| crystal | symmetry | case | method | remark | result |
|---|---|---|---|---|---|
| tetragonal ordered Ge0.75Si0.25(110) slab | No. 122 | 7.9 Å film, hydrogen-capped | r²SCAN | - | electron affinity 3.15 eV |
| rhombohedral La8Ge3AsTe4 | No. 166 | selenium-for-tellurium substitution (Se_Te) (site 2 of 2), 1 in 8 | SOGGA | doubtful: it includes the strain energy of another functional's geometry | substitution energy -0.59 eV |
| orthorhombic BeCdSe2 | No. 33 | - | GGA-PBEsol | - | mean electron mass 0.16 electron masses |
| Bi3Sb3S4Te5 | P1 | sheet, 2 layers | HSE06+D3 | - | calculated band gap 0.71 eV |
| monoclinic B4Si4Ge4As3P | No. 3 | - | r²SCAN | - | volume 16.8 Å³ per atom |
| tetragonal ordered MgSe0.25S0.25Te0.5 | No. 82 | - | GLLB-SC | - | hole mass (harmonic mean over directions) 0.853 m_e |
| YSiO | R-3m | - | r²SCAN | - | energy of formation -2.38 eV per atom |
| orthorhombic ordered Cd0.75Zn0.25Te(010) slab | No. 26 | 15.6 Å film | r2SCAN+rVV10 | - | surface energy 0.36 J/m² |
| orthorhombic Rb2PdN2O4Cl2(001) slab | No. 64 | 11.6 Å film | HSE | - | calculated smallest direct gap 3.792 eV |
| orthorhombic IrIn2BiO8 | No. 65 | - | r²SCAN | not the ground state | calculated widest gap near the Fermi level 0.413 eV |
| tetragonal MgNi4As2 | No. 136 | - | rSCAN | - | density of states within about 0.4 eV of the Fermi level 0.596 states/eV per atom |
| Mg4Zn4S5Te3 | P3m1 | - | DD-r2SCANH | - | calculated widest gap near the Fermi level 1.668 eV; calculated gap between filled and empty levels 1.668 eV |
| rhombohedral Pd6AuIn8 | No. 148 | neutral gold on the palladium site (Au_Pd), 30-atom cell | r²SCAN | - | density of states within about 0.4 eV of the Fermi level 0.316 states/eV per atom |
| V5GaAl2 | - | film with its surfaces parallel to the (100) planes, about 9 Å thick ({110} on the underlying tetragonal axes), with In for the outermost Al | SCAN+rVV10 | - | work function 4.59 eV |
| InAl4P4As | R3m | (11-20) surface, 7.9 Å film | HSE | - | mean distance to the nearest neighbour 2.363 Å; distance between the film's outermost nuclei 6.781 Å; shortest distance between two atoms 2.315 Å |
| perovskite Ti3AlC | - | Bi-for-Al substitution, site fraction 1/8 | r²SCAN | - | density of states within about 0.4 eV of the Fermi level 0.722 states/eV per atom |